Simulation summary

compound; space group; case; theory; remark; result
gas-phase dissociative ionization e⁻ + GaMe2(OMe) → GaMe(OMe)⁺ + CH3 + 2 e⁻; -; -; B2GP-PLYP-D3(BJ)//ωB97X-D3(BJ); not checked against measurements; thermodynamic energy threshold E_thr at 0 K 9.63 eV
reaction Ti(CH3CH(CH3)O)4(NH3)* → Ti(CH3CH(CH3)O)4(NH2)* + H* on N/Ti-terminated TiN(100); -; -; rev-vdW-DF2; "this method missed its lab check; the barrier may be too low, as DFT didn't follow the whole path"; forward barrier Ea,fwd, referenced to the adsorbed reactant 2.44 eV
the reaction SiF3I* → SiF3* + I* on Si-terminated hexagonal MoSi2(10-11); -; -; harmonic transition-state theory on optB88-vdW//rev-vdW-DF2; the same calculation in rev-vdW-DF2 missed its lab check on barriers; "200 °C forward rate constant, log10(k/s⁻¹) 7.8; 300 °C forward rate constant, log10(k/s⁻¹) 8.6; 400 °C forward rate constant, log10(k/s⁻¹) 9.1; log10 of the probability of reaction per surface impingement from the gas at 300 °C -4.1"
amorphous Ga-Zn oxide (Ga:Zn = 1:1); -; "Ga atom (neighbours O at 1.81, 1.84, 1.84 and 1.85 Å; nearest metal Ga at 2.97 Å; 3.82 Å from the defect) at an O vacancy (charge +1; the missing O was bonded to 2 Ga and 1 Zn; nearest metals Ga at 1.8 Å, Ga at 1.9 Å, Zn at 2.6 Å, Ga at 3.5 Å and Ga at 3.8 Å)"; r2SCAN; "a learned potential made the glass; this form is never the stable one in HSE06"; "s-projected atomic spin population (PAW sphere) -0.001 electrons; on-site p spin magnetisation within the PAW radius -0.002 electrons; d component of the site-projected spin magnetisation (PAW sphere) 0.002 electrons"
bare molybdenum(110); -; "reaction MoO2Cl2 → MoO2Cl* + Cl* at a full inhibitor layer of isopropanol (bound by iPrOH → C3H7O* + ½ H2; 3.9 per nm²), less one molecule per cell,, 1.54 nm² cell, gas at 10 Pa"; transition-state theory on optB88-vdW//r2SCAN+rVV10; "not checked against measurements; an upper limit; with estimated vibrations"; log10 of the reactive uptake coefficient at 400 °C 0.0
reaction SiH2(thf)(g) + e⁻ → SiH(thf)⁻(g, loosely bound fragments) + H(g); -; thf: tetrahydrofuran; PBE0-D3(BJ)//ωB97X-D3(BJ); not checked against measurements; thermodynamic energy threshold E_thr at 0 K 2.44 eV
substrate-free Hf0.5Zr0.5O2 film with a thickness of 8 cation layers, cut parallel to the (101) plane of the polar Pca21 crystal; -; polar axis c, Hf and Zr in alternate planes, with 1 × (NH2⁻ added on the positive face and H⁺ added on the negative face) per 37 Å² cell; PBEsol on r2SCAN+rVV10 geometries; "not checked against measurements; sensitive to the arrangement of H"; electron potential energy in vacuum outside the positive polar surface minus that outside the negative one 0.35 eV
bare W(110); -; "bis(cyclopentadienyl)dimethylhafnium adsorbed on a full inhibitor layer of trimethoxy(propyl)silane (bound by Si(nPr)(OMe)3 → SiC5H13O2* + CH2O* + ½ H2; 2.0 per nm²), less one molecule per cell,, 1.48 nm² cell"; rev-vdW-DF2//r2SCAN+rVV10; "not checked against measurements; the reference layer relaxed to a lower form"; adsorption energy of the intact molecule, negative when bound -1.54 eV
amorphous multicomponent oxide with In, Ga and Zn cations in a mole ratio of 1:3:6; -; "In atom (bonded to 5 O; 3.18 Å from the defect) at interstitial H (charge +1; as a hydroxyl; nearest metals Zn at 2.2 Å, Zn at 2.4 Å, Zn at 2.4 Å, Ga at 2.6 Å and Zn at 2.8 Å)"; r2SCAN; "not checked against measurements; a learned potential made the glass; includes a lasting rearrangement of the glass; without the cell's charged background, about 0.2 eV higher per unit of positive charge; with the core hole its sign may differ"; "initial-state indium 1s core-electron binding energy minus its mean value in the film without defects 0.14 eV; initial-state In 1s core-level binding energy shift relative to the same atom in the defect-free structure 0.09 eV"
the gas-phase dissociation AsH2(OSiMe3) → AsH(OSiMe3) + H; -; -; CCSD(T)//ωB97X-D3(BJ); not checked against measurements; D_0 2.93 eV
RhH(CO)4* → RhH(CO)3* + CO* on Rh(111); -; -; rev-vdW-DF2; "this method puts whole depositions too far uphill; a bond is so stretched that an adsorbate may be little more than its pieces"; reaction energy with each species adsorbed separately -1.12 eV
cubic ruthenium monosilicide (RuSi); Pm-3m; freestanding 0.41 nm thick membrane with (110) surface orientation, made, 2 atomic layers, 300 K, current along [1-10]; PBEsol on rescaled r2SCAN geometries; not checked against measurements; "ballistic conductance per unit width for a Fermi level shift of -0.2 eV 6.28 G₀/nm; ballistic conductance per unit width for a Fermi level shift of -0.1 eV 5.63 G₀/nm; ballistic conductance per unit width for a Fermi level shift of +0.1 eV 5.47 G₀/nm; ballistic conductance per unit width for a Fermi level shift of +0.2 eV 5.53 G₀/nm"
pair of bare Mo(110) and, as its reference, amorphous HfO2 with 6.7 OH/nm²; -; "initial uptake of tetrakis(dimethylamido)hafnium after the inhibitor pyridine (100 Pa; a layer with a one-molecule gap in each cell wherever it stays), precursor at 10 Pa"; transition-state theory on rev-vdW-DF2//r2SCAN+rVV10 (no better than guessing on published processes); "this method missed its lab check on sticking probabilities; first steps on ideal surfaces, not a film's selectivity; one patch of a glass that a learned potential made; this approach missed its lab check on selectivity; uptake on Mo(110) may be too high"; "log10 of the ratio of the uptake rate on Mo(110) to that on HfO2 at 150 °C -13.7; log10 of the ratio of the uptake rate on Mo(110) to that on HfO2 at 250 °C -13.0; log10 of the ratio of the uptake rate on Mo(110) to that on HfO2 at 350 °C -12.3"
amorphous multicomponent oxide with In, Ga and Zn cations in a mole ratio of 4:1:1; -; "In atom (neighbours O at 2.06, 2.06, 2.16 and 2.20 Å; H at 2.05 Å; nearest metal Ga at 3.23 Å; 2.05 Å from the defect) at an O vacancy holding two H (charge 0; as two H on metals; the missing O was bonded to 4 In; nearest metals In at 2.2 Å, In at 2.2 Å, In at 2.2 Å, In at 2.3 Å and In at 3.7 Å)"; HSE06 ΔSCF on r2SCAN geometries; "not checked against measurements; a learned potential made the glass; includes a lasting rearrangement of the glass"; In 3d core-level binding energy shift relative to the In average in the defect-free film 0.08 eV
heavily P-doped 4H-SiC (P6_3mc) with 2.08% substitution on the C sublattice (1.0×10²¹ cm⁻³); -; periodic array of neutral dopants, site beside 4 Si (hexagonal), at the undoped r2SCAN lattice, site symmetry 3m, no spin-orbit coupling; TASK on r2SCAN geometries; "not checked against measurements; another form is close in energy, and other methods may prefer it"; "v_doped/v_undoped (band velocity at the Fermi surface, supercell folding corrected) 0.98; spectral weight of the unfolded band at the Fermi surface 97 %; P contribution to the band at the Fermi level 2.7 %; pre-doping band weight on the replaced atom at EF 0.4 %"
(100) face of β-ZrF4; -; reaction Zr* + 4 F* + 3 HCl(g) → Zr vacancy + ZrFCl3(g) + 3 HF(g) at a top Zr atom (originally bonded to 6 F), 1.54 nm² cell; r2SCAN+rVV10; this method missed its lab check on which materials etch; total reaction energy per atom removed 4.04 eV